RPBE predicts that transport of a substitutional W atom with an accompanying vacancy on the Rh sublattice along the Σ3 (112)[11̄0] symmetric tilt grain boundary of CsCl-prototype RhAl (remark: not checked against measurements; a path might leave an antisite behind) has a migration barrier (along [11-1]) of 3.57 eV, a migration barrier in the easiest direction minus the bulk's of -0.21 eV and a migration barrier in the easiest direction minus the bulk's, plus the segregation energy of -0.87 eV.

RPBE predicts that diffusion of a vacant Ta site along the (101̄1) twin boundary in TaN of WC type (remark: not checked against measurements) has a migration barrier (along [1-210]) of 2.00 eV, a migration barrier (along [10-1-2]) of 3.73 eV, a migration barrier in the easiest direction minus the bulk's of 0.29 eV and a migration barrier in the easiest direction minus the bulk's, plus the segregation energy of -0.77 eV.

r2SCAN meta-GGA predicts that Ga interstitial migration in NbN (P6̄m2, no. 187) (remark: not checked against measurements) has a migration barrier (within the (001) plane) of 2.34 eV, a upper bound on the migration barrier (in all three dimensions) of 3.24 eV and a solution energy at the highest saddle (against bulk Ga) of 11.95 eV.

DFT (PBEsol) gives diffusion of the pair of substitutional Ag and a vacancy on Al sites along the Σ5 (310)[001] symmetric tilt grain boundary in CsCl-type IrAl (remark: not checked against measurements) a migration barrier (along [001]) of 1.14 eV.

RPBE predicts that transport of a substitutional Cu atom with an accompanying vacancy on the Ni sublattice along the Σ3 (111)[11̄0] symmetric tilt grain boundary of CsCl-prototype NiAl (remark: not checked against measurements; a lower path may exist) has a migration barrier (along [1-10]) of 2.20 eV, a migration barrier (along [11-2]) of 2.20 eV, a migration barrier in the easiest direction minus the bulk's of -0.21 eV and a migration barrier in the easiest direction minus the bulk's, plus the segregation energy of -0.59 eV.

RPBE on r2SCAN geometries gives In diffusion by exchange with a vacancy in OsAl (Pm3̄m, no. 221) (substitutional on the Os site, paired with V_Os) (remark: not checked against measurements; an upper bound; activation energies built on it missed their lab check) a migration barrier (in all three dimensions) of 2.88 eV and a top of the highest hop in which the guest moves (above the lowest guest-vacancy pair) of 1.96 eV.

RPBE gives diffusion of the pair of substitutional Ta and a vacancy on Si sites in bulk tetragonal MoSi2 (remark: the same calculation in r2SCAN missed its lab check) a migration barrier of 1.15 eV.

optB86b-vdW on r2SCAN geometries predicts that Fe migration by the interstitial mechanism in TiSi2 (Cmcm) (axes a < c < b) (remark: not checked against measurements; a structure wasn't relaxed in its final electronic state) has a migration barrier (along [100]) of 3.64 eV, a upper bound on the migration barrier (within the (010) plane) of 3.94 eV, a upper bound on the migration barrier (in all three dimensions) of 3.94 eV and a solution energy at the highest saddle (against bulk Fe) of 3.61 eV.

RPBE predicts that diffusion of the pair of substitutional S and a vacancy on Si sites along the (103)[010] symmetric tilt grain boundary in C11b WSi2 (remark: not checked against measurements) has a migration barrier (along [010]) of 1.69 eV, a migration barrier (along [-301]) of 1.94 eV, a migration barrier in the easiest direction minus the bulk's of 0.52 eV and a migration barrier in the easiest direction minus the bulk's, plus the segregation energy of -0.53 eV.